First-principles data

Q: What does the study of a defect (r2SCAN+rVV10, against HSE06's band edges) give for a B_C center in decafluorobiphenyl [Fdd2]?
A: The defect's formation energy in mid-gap, under the growth that favours it is 3.31 eV.

Q: What does the study of a defect (r2SCAN, against HSE06's band edges) give for a Hᵢ center in zirconium tungstate [P2₁3]?
A: The defect's formation energy in mid-gap, under the growth that favours it is -0.12 eV.

Task: estimate the the study of a defect (r2SCAN, against HSE06's band edges) result for interstitial H in HgBe4Te5 [I-4].
Answer: defect's formation energy in mid-gap, under the growth that favours it 1.72 eV

Task: estimate the the study of a defect (r2SCAN, against HSE06's band edges) result for an As_Se center in Cu₄TiSe₄ [I-42m].
Answer: defect's formation energy in mid-gap, under the growth that favours it 0.58 eV

Q: What does the study of a defect (r2SCAN, against HSE06's band edges) give for a Hᵢ center in Ag₅Al₂₅Se₂S₃₈ [C2]?
A: The defect's formation energy in mid-gap, under the growth that favours it is 1.88 eV.

Q: What does the study of a defect (r2SCAN, against HSE06's band edges) give for interstitial H in Zn3TeS2 [I-4m2]?
A: The defect's formation energy in mid-gap, under the growth that favours it is 1.93 eV.

Task: estimate the the study of a defect (r2SCAN, against HSE06's band edges, with one trapped carrier's self-interaction removed) result for an Ag_Cd center in Li₂CdSiSe₄ [P-42₁m].
Answer: defect's formation energy in mid-gap, under the growth that favours it -0.16 eV

Q: What does the study of a defect (r2SCAN, against HSE06's band edges) give for a Hᵢ center in lanthanum beryllate [C2/c]?
A: The defect's formation energy in mid-gap, under the growth that favours it is 0.77 eV.

Q: What does the study of a defect (r2SCAN+rVV10, against HSE06's band edges) give for a Hᵢ center in Al₂GeTe [I-42d]?
A: The defect's formation energy in mid-gap, under the growth that favours it is 1.30 eV.

Q: What does the study of a defect (r2SCAN, against HSE06's band edges) give for a Hᵢ center in Cu₂In₂Se₃S [C2]?
A: The defect's formation energy in mid-gap, under the growth that favours it is 1.39 eV.

Q: What does the study of a defect (r2SCAN, against HSE06's band edges) give for a Znᵢ center in orthorhombic zinc silicon nitride?
A: The defect's formation energy in mid-gap, under the growth that favours it is 5.10 eV and the interstitial's formation energy in mid-gap, from its element is 5.10 eV.

Q: What does the study of a defect (r2SCAN+rVV10, against HSE06's band edges, with one trapped carrier's self-interaction removed) give for a P_S center in Rb₅Li₄CuMg₂Zn₃TeS₉ [Imm2]?
A: The defect's formation energy in mid-gap, under the growth that favours it is 1.26 eV.